PBEsol+DMFT predicts that a (001) film of MgScNi (about 8 Å thick (on the ordered crystal's own axes)) has a largest paramagnetic-state d-shell local moment at long times of 0.039 μB, a max. instantaneous d moment of 0.993 μB and a quasiparticle mass renormalization of 1.049.
r2SCAN predicts that the (110) ordered FrBr0.4I0.6 surface (C2/m) (5.1-Å-thick slab) has a valence band maximum below the vacuum level of 5.52 eV.